Compound, Case, Method, Remark, "E_B(Br 3d5/2) (E_F = 0, calibrated to one experimental line) [eV]"
"O-precovered Ru(0001) (0.25 ML, hcp sites, 2×2)", "Br atom (bonded to Ti, and to 2 Ru of the surface; Br-Ti 2.86 Å, Br-surface Ru 2.61 to 2.62 Å) of intact adsorbed TiBr4, adsorbed at an areal density of 0.99/nm²", PBEsol ΔSCF on r2SCAN+rVV10 geometries, "its lab check passed, but had no case like this; partly dissociated, with a bond stretched by over 18%; at best metastable, as a reacted form is lower; a bond of the surface opens", 69.09